First-principles data

InGaZnO4 (amorphous, low density, 4.75 g/cm³), Zn atom (bonded to 3 O; to 4 O without the defect; 2.31 Å from the defect) at an O vacancy holding one H (charge -1; as H on metal; the missing O was bonded to 1 In and 3 Zn; nearest metals Zn at 1.7 Å, In at 2.0 Å, Zn at 2.3 Å, Zn at 3.1 Å and Zn at 3.2 Å) | LAK on r2SCAN geometries (remark: such values missed their lab check; a learned potential made the glass; it may ionize in a larger cell; metals trap two of the electrons, and in HSE06 such forms are almost never as stable as charge +1; the sign means little, as η is near 1) | quadrupole coupling C_Q of ⁶⁷Zn -41.4 MHz